Computed values

Be2 F8 Mn1 Sr1 in C2/m by r²SCAN+U => E_f -3.55 eV per atom
Ca1 Cu3 Ga2 O12 Ru2 in Pn-3 by DFT-r2SCAN => cell volume per atom 10.0 Å³/atom
LaIrB in Cmce by DFT-r2SCAN => Re ε_r at 633 nm wavelength 5.7, optical dielectric constant (imaginary part, 633 nm) 15
P2 Rb2 Se6 Zn1 in P-1 by r²SCAN+rVV10 => convex hull distance ΔE_hull 0.0 meV per atom, atomization energy per atom 3.18 eV per atom, theoretical density 4.09 g/cm³
ordered NaHg0.5Zn0.5F4 in P-1 by DFT-HSE06 => max abs(m) in Hg atomic spheres 0.36 Bohr magnetons, max abs(m) in Zn atomic spheres 0.32 Bohr magnetons, max abs(m) in F atomic spheres 0.17 Bohr magnetons
titanium(II) bromide in P-3m1 by r²SCAN+U+rVV10 => antiferromagnetic-to-paramagnetic transition temperature 12 K, T_MF 43 K, asymptotic Curie temperature -115 K, width of the magnon spectrum 19 meV, maximum magnon propagation speed 9.7 km/s, magnon velocity (minimum) 0.89 km/s; vs expt.: TiBr2 (phase not stated): Curie-Weiss temperature = -1110 K (90 to 300 K)
Cd2 Ho1 in P6/mmm by DFT-r2SCAN (remark: metallic, and in good metals electrons carry most of the heat) => B/G ratio 1.79, longitudinal sound velocity v_L 3.49 km/s, v_t 1.98 km/s, mean acoustic wave velocity 2.20 km/s, θ_Debye 228 K, theoretical minimum κ_L 0.50 W/(m·K)
In5 La6 Mg1 in Cmmm by DFT-r2SCAN => C44 39.2 GPa, C55 41.0 GPa, C66 10.9 GPa